Computed values

Ga₄FeMg (Pmma) was studied in r2SCAN, where its electrons per atom (filled shells, Fe 3d) equals 7.0, its band centre from the Fermi level (filled shells, Fe 3d) equals -2.06 eV, its electrons per atom (filled shells, Ga 4s) equals 1.2, its band centre from the Fermi level (filled shells, Ga 4s) equals -6.38 eV, its electrons per atom (filled shells, Ga 4p) equals 2.3 and its band centre from the Fermi level (filled shells, Ga 4p) equals -3.90 eV.
BiCu₂BaSb (P4/nmm) was studied in r²SCAN+rVV10, where its electrons per atom (filled shells, Bi 6p) equals 3.8, its band centre from the Fermi level (filled shells, Bi 6p) equals -3.00 eV, its electrons per atom (filled shells, Sb 5s) equals 1.7, its band centre from the Fermi level (filled shells, Sb 5s) equals -9.52 eV, its electrons per atom (filled shells, Sb 5p) equals 4.4 and its band centre from the Fermi level (filled shells, Sb 5p) equals -2.76 eV.
Within r2SCAN, GaIn₃Zn₄Ba₂ (P4̄m2) is found to have an electrons per atom (filled shells, Ba 5p) of 6.0, a band centre from the Fermi level (filled shells, Ba 5p) of -13.53 eV, an electrons per atom (filled shells, Zn 3d) of 10, a band centre from the Fermi level (filled shells, Zn 3d) of -7.31 eV, an electrons per atom (filled shells, In 5s) of 1.6 and a band centre from the Fermi level (filled shells, In 5s) of -5.39 eV.
Within r2SCAN, AgPdBa₂ (P2₁/m) is found to have an electrons per atom (filled shells, Ba 5p) of 6.0, a band centre from the Fermi level (filled shells, Ba 5p) of -14.31 eV, an electrons per atom (filled shells, Pd 4d) of 9.7, a band centre from the Fermi level (filled shells, Pd 4d) of -2.58 eV, an electrons per atom (filled shells, Ag 4d) of 9.9 and a band centre from the Fermi level (filled shells, Ag 4d) of -5.10 eV.
BeK₂Si₄O₁₀ (P2₁/c) was studied in r2SCAN, where its electrons per atom (filled shells, K 3p) equals 6.0, its band centre from the valence band top (filled shells, K 3p) equals -11.15 eV, its electrons per atom (filled shells, Si 3p) equals 0.9, its band centre from the valence band top (filled shells, Si 3p) equals -4.58 eV, its electrons per atom (filled shells, O 2p) equals 5.2 and its band centre from the valence band top (filled shells, O 2p) equals -2.67 eV.
TcAg₂NaBr₈ (P2/m) was studied in r²SCAN+rVV10, where its electrons per atom (filled shells, Ag 4d) equals 9.8, its band centre from the Fermi level (filled shells, Ag 4d) equals -2.93 eV, its electrons per atom (filled shells, Tc 4d) equals 5.3, its band centre from the Fermi level (filled shells, Tc 4d) equals -3.35 eV, its electrons per atom (filled shells, Br 4p) equals 5.4 and its band centre from the Fermi level (filled shells, Br 4p) equals -2.53 eV.
Within r²SCAN+U, NpKCs₂Cl₆ (R3̄m) is found to have an electrons per atom (filled shells, Cs 5p) of 6.0, a band centre from the valence band top (filled shells, Cs 5p) of -8.70 eV, an electrons per atom (filled shells, K 3p) of 6.0, a band centre from the valence band top (filled shells, K 3p) of -13.13 eV, an electrons per atom (filled shells, Np 6d) of 1.7 and an electrons per atom (filled shells, Np 5f) of 4.2.
Within r²SCAN+rVV10, YbKAsS₄ (P2₁/m) is found to have an electrons per atom (filled shells, K 3p) of 6.0, a band centre from the valence band top (filled shells, K 3p) of -15.01 eV, an electrons per atom (filled shells, Yb 5d) of 1.5, an electrons per atom (filled shells, Yb 4f) of 13.7, a band centre from the valence band top (filled shells, Yb 4f) of -0.39 eV and an electrons per atom (filled shells, As 4s) of 0.6.
NiBa₂Ge (R3m) was studied in r²SCAN+rVV10, where its electrons per atom (filled shells, Ba 5p) equals 6.0, its band centre from the Fermi level (filled shells, Ba 5p) equals -13.96 eV, its electrons per atom (filled shells, Ni 3d) equals 9.0, its band centre from the Fermi level (filled shells, Ni 3d) equals -1.47 eV, its electrons per atom (filled shells, Ge 4s) equals 1.7 and its band centre from the Fermi level (filled shells, Ge 4s) equals -8.15 eV.
Within r2SCAN, FeZr₃Sc₃Sb₂ (P6̄2m) is found to have an electrons per atom (filled shells, Sc 3d) of 1.8, a band centre from the Fermi level (filled shells, Sc 3d) of -1.47 eV, an electrons per atom (filled shells, Zr 4d) of 3.2, a band centre from the Fermi level (filled shells, Zr 4d) of -1.61 eV, an electrons per atom (filled shells, Fe 3d) of 6.7 and a band centre from the Fermi level (filled shells, Fe 3d) of -2.46 eV.
Within r2SCAN, Sr5Pd2In (I4/mcm) is found to have an electrons per atom (filled shells, Pd 4d) of 9.7, a band centre from the Fermi level (filled shells, Pd 4d) of -2.71 eV, an electrons per atom (filled shells, In 5s) of 1.7, a band centre from the Fermi level (filled shells, In 5s) of -5.08 eV, an electrons per atom (filled shells, In 5p) of 3.5 and a band centre from the Fermi level (filled shells, In 5p) of -0.86 eV.
Within r²SCAN+U, CaBi2NiO6 (P21/c) is found to have an electrons per atom (filled shells, O 2p) of 5.0 and a band centre from the valence band top (filled shells, O 2p) of -2.72 eV.
CuTi4N2S (P-6m2) was studied in r2SCAN, where its electrons per atom (filled shells, Cu 3d) equals 9.7, its band centre from the Fermi level (filled shells, Cu 3d) equals -2.97 eV, its electrons per atom (filled shells, Ti 3d) equals 2.7, its band centre from the Fermi level (filled shells, Ti 3d) equals -2.82 eV, its electrons per atom (filled shells, N 2p) equals 4.2 and its band centre from the Fermi level (filled shells, N 2p) equals -5.61 eV.
Zn₂Pt₇Ca₃ (R3̄m) was studied in r2SCAN, where its electrons per atom (filled shells, Pt 5d) equals 9.2, its band centre from the Fermi level (filled shells, Pt 5d) equals -3.24 eV, its electrons per atom (filled shells, Zn 3d) equals 10 and its band centre from the Fermi level (filled shells, Zn 3d) equals -7.42 eV.
HoPO4 (I41/amd) was studied in r2SCAN, where its electrons per atom (filled shells, Ho 5d) equals 1.2, its band centre from the valence band top (filled shells, Ho 5d) equals -3.42 eV, its electrons per atom (filled shells, P 3p) equals 1.0, its band centre from the valence band top (filled shells, P 3p) equals -5.06 eV, its electrons per atom (filled shells, O 2p) equals 5.0 and its band centre from the valence band top (filled shells, O 2p) equals -2.62 eV.
Within r2SCAN, Bi₂IrHf₆ (P6̄2m) is found to have an electrons per atom (filled shells, Hf 5d) of 3.1, a band centre from the Fermi level (filled shells, Hf 5d) of -2.07 eV, an electrons per atom (filled shells, Ir 5d) of 7.8, a band centre from the Fermi level (filled shells, Ir 5d) of -3.62 eV, an electrons per atom (filled shells, Bi 6s) of 1.5 and a band centre from the Fermi level (filled shells, Bi 6s) of -12.10 eV.
MoTi (Cmmm) was studied in r2SCAN, where its electrons per atom (filled shells, Ti 3d) equals 2.9, its band centre from the Fermi level (filled shells, Ti 3d) equals -1.37 eV, its electrons per atom (filled shells, Mo 4d) equals 5.4 and its band centre from the Fermi level (filled shells, Mo 4d) equals -1.99 eV.
AlZnIrLa (R3m) was studied in r2SCAN, where its electrons per atom (filled shells, La 5d) equals 2.2, its band centre from the Fermi level (filled shells, La 5d) equals -2.34 eV, its electrons per atom (filled shells, La 4f) equals 0.2, its band centre from the Fermi level (filled shells, La 4f) equals -1.70 eV, its electrons per atom (filled shells, Ir 5d) equals 8.3 and its band centre from the Fermi level (filled shells, Ir 5d) equals -2.68 eV.
Within r²SCAN+rVV10, K₄OBrCl (Cmcm) is found to have an electrons per atom (filled shells, Cl 3p) of 5.8 and a band centre from the valence band top (filled shells, Cl 3p) of -4.25 eV.
ZrLa₂SrO₆ (R3) was studied in r2SCAN, where its electrons per atom (filled shells, O 2p) equals 4.9 and its band centre from the valence band top (filled shells, O 2p) equals -1.37 eV.
Within r²SCAN+U, NiAgAc₂O₆ (P2₁/c) is found to have an electrons per atom (filled shells, Ag 4d) of 9.1, a band centre from the Fermi level (filled shells, Ag 4d) of -4.50 eV, an electrons per atom (filled shells, Ni 3d) of 8.1, a band centre from the Fermi level (filled shells, Ni 3d) of -3.30 eV, an electrons per atom (filled shells, Ac 6d) of 1.0 and a band centre from the Fermi level (filled shells, Ac 6d) of -3.09 eV.
Within r2SCAN, LuGdO₃ (Pnma) is found to have an electrons per atom (filled shells, Gd 5d) of 1.2, a band centre from the valence band top (filled shells, Gd 5d) of -2.47 eV, an electrons per atom (filled shells, Gd 4f) of 7.1, a band centre from the valence band top (filled shells, Gd 4f) of -2.71 eV, an electrons per atom (filled shells, Lu 5d) of 1.2 and a band centre from the valence band top (filled shells, Lu 5d) of -2.62 eV.
AuSrBaSb (F4̄3m) was studied in r²SCAN+rVV10, where its electrons per atom (filled shells, Ba 5p) equals 6.0, its band centre from the valence band top (filled shells, Ba 5p) equals -13.53 eV, its electrons per atom (filled shells, Au 5d) equals 9.9, its band centre from the valence band top (filled shells, Au 5d) equals -3.71 eV, its electrons per atom (filled shells, Sb 5s) equals 1.8 and its band centre from the valence band top (filled shells, Sb 5s) equals -8.30 eV.
Within r2SCAN, Y2Co15Al2 (R-3m) is found to have an electrons per atom (filled shells, Y 4d) of 2.3, a band centre from the Fermi level (filled shells, Y 4d) of -2.64 eV, an electrons per atom (filled shells, Co 3d) of 7.8, a band centre from the Fermi level (filled shells, Co 3d) of -2.68 eV, an electrons per atom (filled shells, Al 3p) of 2.6 and a band centre from the Fermi level (filled shells, Al 3p) of -4.37 eV.
ZrGaTe (P4/nmm) was studied in r2SCAN, where its electrons per atom (filled shells, Ga 4s) equals 1.1, its band centre from the Fermi level (filled shells, Ga 4s) equals -5.88 eV, its electrons per atom (filled shells, Ga 4p) equals 2.1, its band centre from the Fermi level (filled shells, Ga 4p) equals -2.45 eV, its electrons per atom (filled shells, Zr 4d) equals 3.1 and its band centre from the Fermi level (filled shells, Zr 4d) equals -2.19 eV.
Al₆Cr (Cmcm) was studied in r2SCAN, where its electrons per atom (filled shells, Cr 3d) equals 5.6, its band centre from the Fermi level (filled shells, Cr 3d) equals -1.75 eV, its electrons per atom (filled shells, Al 3p) equals 2.1 and its band centre from the Fermi level (filled shells, Al 3p) equals -4.03 eV.
MgY₃Ca₃S₈ (R3̄m) was studied in r2SCAN, where its electrons per atom (filled shells, Y 4d) equals 1.9, its electrons per atom (filled shells, S 3p) equals 5.1 and its band centre from the Fermi level (filled shells, S 3p) equals -4.29 eV.
Within r2SCAN, lanthanum(III) tungstate (La₂W₃O₁₂) (C2/c) is found to have an electrons per atom (filled shells, La 5d) of 1.0, a band centre from the valence band top (filled shells, La 5d) of -2.78 eV, an electrons per atom (filled shells, La 4f) of 0.2, a band centre from the valence band top (filled shells, La 4f) of -1.79 eV, an electrons per atom (filled shells, W 5d) of 3.1 and a band centre from the valence band top (filled shells, W 5d) of -3.63 eV.
AgCoY₂C (P4/mmm) was studied in r2SCAN, where its electrons per atom (filled shells, C 2p) equals 3.4 and its band centre from the Fermi level (filled shells, C 2p) equals -3.44 eV.
C15H16O5 (P-1) was studied in r²SCAN+rVV10, where its electrons per atom (filled shells, C 2p) equals 2.7, its band centre from the valence band top (filled shells, C 2p) equals -5.53 eV, its electrons per atom (filled shells, H 1s) equals 0.7, its band centre from the valence band top (filled shells, H 1s) equals -5.57 eV, its electrons per atom (filled shells, O 2p) equals 4.4 and its band centre from the valence band top (filled shells, O 2p) equals -4.75 eV.
Sc₄LaSe₆ (Cmcm) was studied in r2SCAN, where its electrons per atom (filled shells, La 5d) equals 1.8, its electrons per atom (filled shells, La 4f) equals 0.2, its band centre from the Fermi level (filled shells, La 4f) equals -2.83 eV, its electrons per atom (filled shells, Sc 3d) equals 1.9, its band centre from the Fermi level (filled shells, Sc 3d) equals -3.37 eV and its electrons per atom (filled shells, Se 4p) equals 4.7.
GaLa₄SeS₂ (P2/m) was studied in r²SCAN+rVV10, where its electrons per atom (filled shells, La 5d) equals 2.0, its band centre from the Fermi level (filled shells, La 5d) equals -2.75 eV, its electrons per atom (filled shells, La 4f) equals 0.2, its band centre from the Fermi level (filled shells, La 4f) equals -2.26 eV, its electrons per atom (filled shells, Ga 4s) equals 1.2 and its band centre from the Fermi level (filled shells, Ga 4s) equals -5.54 eV.